Simulation summary

Within VASP (PBEsol with hybrid band edges), beryllium-doped BAs with a dopant concentration of 10^18.84 cm⁻³, annealed at 900 °C after growth at 900 °C, an anion share of 0.15 and a hydrogen partial pressure of 10^−3 bar is found to have a log₁₀ of the valence-band hole concentration in cm⁻³ of 18.84 and a supersaturation in energy terms of -0.180 eV.